DFT results

## near-interfacial oxygen vacancy in the HfO2/Si(001) system, 6.6 Å into amorphous HfO2 from interface 2, the lower (001) face of Si against HfO2, site bonded to 3 Hf
r2SCAN results
remark: one site in one model; one charge is only metastable; a lower structure may be missing; the same calculation in HSE06 missed its lab check
defect level (+2/+1) above E_V of silicon: 1.07 eV
defect level (+2/0) above E_V of silicon: 1.01 eV

## O vacancy with added 2 H near the interface of Si4O5N2 on Si(001), in the amorphous Si4O5N2, 0.3 Å away from interface 1
HSE06 results
remark: one site in one model; a metastable level; the passivant doesn't stay bonded at the defect; this method missed its lab check
defect level (+2/+1) above E_V of silicon: 0.21 eV

## interstitial H near the interface of SiO2 on Si(001) (model 3), 0.5 Å into the amorphous SiO2 from interface 1, bonded to 1 Si at charge +1, bonded to 1 Si at charge -1
HISS results
remark: one site in one model; one charge is only metastable; the same calculation in HSE06 missed its lab check
defect level (+1/-1) above E_V of silicon: 1.57 eV

## Si dangling bond (backed by three Si) near the interface of HfO2/nitrided SiO2 on Si(001), in the silicon layer, 0.5 Å away from interface 4 with SiO2, bottom (001) face
TASK results
remark: one site in one model; one charge is only metastable; the same calculation in HSE06 failed its lab check
defect level (+1/0) above E_V of silicon: -0.08 eV

## O vacancy near the interfaces of Hf0.5Zr0.5O2 over SiO2 on Si(001), 4.7 Å into the amorphous Hf0.5Zr0.5O2 from interface 3, the second interface of SiO2 with Hf0.5Zr0.5O2, at a site bonded to 2 Hf + 1 Zr
TASK results
remark: one site in one model; a metastable level in HSE06; the glass itself may hold the carrier; includes a wider rearrangement of the stack; not converged with the cell's size; a lower structure may be missing; the same calculation in HSE06 missed its lab check
defect level (+2/+1) above E_V of silicon: 0.88 eV

## Si2=N• dangling bond near the Si3N4/Si(001) interface, in the amorphous Si3N4, 4.2 Å away from interface 2
HSE06 results
remark: one site in one model; one charge is only metastable; the glass itself may hold the carrier; this method missed its lab check
defect level (0/-1) above E_V of silicon: -0.49 eV